- Ge_(1−x)Si_x (x = 10%) doped with 10^19.2 cm⁻³ Ga and grown at 900 °C: VASP (PBEsol with hybrid band edges) log10 of the holes per cm³ 19.20, log10 of the solubility per cm³ 20.62, supersaturation -0.773 eV